Computed values

[r2SCAN+rVV10] In2BiSe (P-3m1), (10-12) surface: specific surface energy = 0.47 J/m^2
[r²SCAN] BaCdOSe (P63mc): compression modulus = 51 GPa